monoclinic Zn3MgCdS2Te3 (Cm, No. 8) by SOGGA → CBM effective mass 0.13 m_e
hexagonal Ta2Mg4O9 (P63/m, No. 176) by r2SCAN+D3(BJ)-ATM → CBM effective mass 1.04 m_e
triclinic GaIn3S2Te4 (P1, No. 1) by DFT-PBEsol → CBM effective mass 0.15 m_e
cubic Li6PO5I (F-43m, No. 216) by SOGGA → CBM effective mass 0.52 m_e
ScGaTe3 (Cmc21) by SOGGA11 → CBM effective mass 0.37 m_e
trigonal PbSnSi2S6 (P312, No. 149) by HLE17 (remark: doubtful) → CBM effective mass 0.89 m_e
CdZn4STe4 (Imm2) by DFT-r2SCAN → CBM effective mass 0.12 m_e
tetragonal Cs2Mg2PBi (P4mm, No. 99) by DFT-PBEsol (remark: doubtful: two programs disagree under PBEsol) → CBM effective mass 0.20 m_e
tetragonal AuCs2H5 (I4mm, No. 107) by DFT-PBEsol → CBM effective mass 0.75 m_e
monoclinic InRbI2 (C2/c, No. 15) by DFT (LDA) (remark: doubtful) → CBM effective mass 0.40 m_e
trigonal WSnSrO6 (P312, No. 149) by DFT-PBEsol → CBM effective mass 0.66 m_e
tetragonal AuRbS2 (P4/mbm, No. 127) by DFT-PBEsol → CBM effective mass 0.63 m_e
triclinic LiNa5Cl3Br3 (P1, No. 1) by r2SCAN+rVV10 → CBM effective mass 0.44 m_e
monoclinic GaIn2N3 (Pm, No. 6) by HISS → CBM effective mass 0.15 m_e
tetragonal Ga4PAs2Sb (P-4m2, No. 115) by HISS (remark: doubtful) → CBM effective mass 0.16 m_e
rhombohedral AlIn2Sc2N5 (R-3m, No. 166) by LMBJ → CBM effective mass 0.64 m_e
monoclinic ZnCd3Se3Te (Pm, No. 6) by optB88-vdW → CBM effective mass 0.06 m_e
trigonal ZnCdBe2O4 (P3m1, No. 156) by DFT-r2SCAN → CBM effective mass 0.40 m_e
rhombohedral ScSb3Se6 (R3m, No. 160) by r2SCAN+D3(BJ) → CBM effective mass 0.23 m_e
monoclinic ZnLiNaGeSe4 (Pc, No. 7) by DFT-r2SCAN → CBM effective mass 0.34 m_e
monoclinic Hf2SrBa3S8 (C2, No. 5) by DFT-HSE06 (remark: doubtful) → CBM effective mass 2.59 m_e
BaCa3O4 (P63/mmc) by PBEsol+D3(BJ) → CBM effective mass 0.75 m_e
CaCu2SiO4 (I-42m) by HLE16 → CBM effective mass 0.46 m_e
Li2CuGaF6 (C2/m) by r2SCAN+D4 → CBM effective mass 0.83 m_e
tetragonal VYS4 (I41/a, No. 88) by DFT-r2SCAN → CBM effective mass 1.41 m_e
orthorhombic CdCaBaTe3 (Cmcm, No. 63) by TASK → CBM effective mass 0.42 m_e
PbB2ZrS3O3 (P1) by DFT-r2SCAN → CBM effective mass 1.18 m_e
monoclinic CdPb3S4 (C2/m, No. 12) by DFT-PBEsol → CBM effective mass 0.23 m_e
Li4Te3S (P1) by r2SCAN+D3(BJ)-ATM → CBM effective mass 0.20 m_e
CsHI2 (I4/mcm) by EV93 → CBM effective mass 0.74 m_e
orthorhombic Pb3SnSTe3 (Pmm2, No. 25) by optB88-vdW (remark: doubtful) → CBM effective mass 0.79 m_e
monoclinic Li3H3As2 (Pm, No. 6) by DFT (LDA) → CBM effective mass 0.53 m_e